Cl-covered Ge(111), reaction GeCl2(g) + Cl* → GeCl3* (insertion in a surface bond) at a surface Ge atom, 1.25 nm² cell; transition-state theory on HSE06-D3(BJ)//r²SCAN+rVV10 (remark: not checked against measurements); log10 of the rate of crossing the barrier in s⁻¹ (from the gas at 1 Torr, per free site, 300 °C) -5.1; log10 of the rate of crossing the barrier in s⁻¹ (from the gas at 1 Torr, per free site, 400 °C) -4.2; log10 of the rate of crossing the barrier in s⁻¹ (from the gas at 1 Torr, per free site, 500 °C) -3.6; log10 of the rate constant of crossing the barrier in s⁻¹ (from the adsorbed state, 300 °C) 2.7; log10 of the rate constant of crossing the barrier in s⁻¹ (from the adsorbed state, 400 °C) 4.0; log10 of the rate constant of crossing the barrier in s⁻¹ (from the adsorbed state, 500 °C) 4.9
α-cristobalite SiO2(101) with 4.9 × 10¹⁴ F atoms per cm², ligand transfer F* + CF3COOH → CF3COO* + HF, which hands CF3COO to a top Si atom (originally bonded to 3 O and 1 F), lateral cell area of 1.63 nm²; transition-state theory on ωB97M-V//r²SCAN+rVV10 with a CCSD(T) cluster correction (remark: r2SCAN+rVV10 missed its lab check on barriers); log10 of the rate of crossing the barrier in s⁻¹ (from the gas at 1 Torr, per free site, 150 °C) -10.6; log10 of the rate of crossing the barrier in s⁻¹ (from the gas at 1 Torr, per free site, 250 °C) -8.6; log10 of the rate of crossing the barrier in s⁻¹ (from the gas at 1 Torr, per free site, 350 °C) -7.2; log10 of the rate constant of crossing the barrier in s⁻¹ (from the adsorbed state, 150 °C) -4.0; log10 of the rate constant of crossing the barrier in s⁻¹ (from the adsorbed state, 250 °C) -1.0; log10 of the rate constant of crossing the barrier in s⁻¹ (from the adsorbed state, 350 °C) 1.0
2×1-reconstructed Si(100) with each dimer atom terminated by one H, reaction Si-H* + SbCl3 → Si-SbCl2* + HCl (ligand exchange on a hydrogen-ended surface), 1.18 nm² slab cell; transition-state theory on ωB97M-V//r²SCAN+rVV10 (remark: not checked against measurements; a lower path may exist); log10 of the rate of crossing the barrier in s⁻¹ (from the gas at 1 Torr, per free site, 100 °C) -22.5; log10 of the rate of crossing the barrier in s⁻¹ (from the gas at 1 Torr, per free site, 200 °C) -17.4; log10 of the rate of crossing the barrier in s⁻¹ (from the gas at 1 Torr, per free site, 300 °C) -14.0; log10 of the rate of crossing the barrier in s⁻¹ (from the gas at 1 Torr, per free site, 400 °C) -11.6; log10 of the rate constant of crossing the barrier in s⁻¹ (from the adsorbed state, 100 °C) -17.0; log10 of the rate constant of crossing the barrier in s⁻¹ (from the adsorbed state, 200 °C) -10.6
fluorinated (-111)-oriented slab of monoclinic HfO2 with 18.3 × 10¹⁴ fluorine atoms per cm², ligand transfer F* + SiF2Cl2 → Cl* + SiF3Cl, which hands Cl to a top Hf atom (originally bonded to 5 F and 3 O), lateral cell area of 1.31 nm²; transition-state theory on ωB97M-V//r²SCAN+rVV10 (remark: r2SCAN+rVV10 missed its lab check on barriers; the barrier may be largely the molecule's release from another site; the products lie above the transition state; the starting site has a lower form; the surface is metastable, as it has a lower form); log10 of the rate of crossing the barrier in s⁻¹ (from the gas at 1 Torr, per free site, 150 °C) -6.8; log10 of the rate of crossing the barrier in s⁻¹ (from the gas at 1 Torr, per free site, 250 °C) -5.5; log10 of the rate of crossing the barrier in s⁻¹ (from the gas at 1 Torr, per free site, 350 °C) -4.6; log10 of the rate constant of crossing the barrier in s⁻¹ (from the adsorbed state, 150 °C) -1.2; log10 of the rate constant of crossing the barrier in s⁻¹ (from the adsorbed state, 250 °C) 1.2; log10 of the rate constant of crossing the barrier in s⁻¹ (from the adsorbed state, 350 °C) 2.9